Simulation summary

An In atom (bonded to 5 O; 3.74 Å from the defect) at an O vacancy (charge 0; the missing O was bonded to 3 In; nearest metals In at 1.5 Å, In at 1.9 Å, In at 2.9 Å, In at 3.5 Å and In at 3.7 Å) in amorphous indium gallium zinc oxide with an atomic ratio of In:Ga:Zn = 4:1:1 was studied in LAK on r2SCAN geometries (remark: such values missed their lab check, which had only other elements; a learned potential made the glass; the structure isn't a minimum in HSE06), where its C_Q (e²qQ/h) of ¹¹⁵In equals 153 MHz.